First-principles data

1. Cl-exchanged Si(110):H (one H per top Si atom) with 2.4 H per nm² converted to Cl, removal of one surface atom as SiCl(g), 1.25 nm² cell: HSE06//r2SCAN+rVV10 (remark: not checked against measurements; an upper bound) minimum removal energy over the sites sampled, any ligands coming from the surface 5.46 eV
2. Al(111) surface carrying 1.2 adsorbed oxygen atoms per nm², with no termination before adsorption, removal of one surface atom as AlO(g), 0.83 nm² cell: rev-vdW-DF2//r2SCAN+rVV10 (remark: not checked against measurements; an upper bound) minimum removal energy over the sites sampled, any ligands coming from the surface 5.55 eV
3. initially bare Si0.5Ge0.5(100), with buckled dimers (p(2×2)), after adsorbing 3.3 HCl per nm², removal of one surface atom as GeCl4(g), 1.23 nm² cell: HSE06//r2SCAN+rVV10 (remark: not checked against measurements; an upper bound; one random arrangement of the alloy) minimum removal energy over the sites sampled, any ligands coming from the surface 7.61 eV
4. F-covered AlN(10-10) at a coverage of 19.4 F atoms/nm², starting from the clean surface, removal of one surface atom as AlF3(g), 0.93 nm² cell: r2SCAN+rVV10 (remark: not checked against measurements; a rebuilt layer, which a real surface needn't reach; an upper bound) minimum removal energy over the sites sampled, any ligands coming from the surface 3.42 eV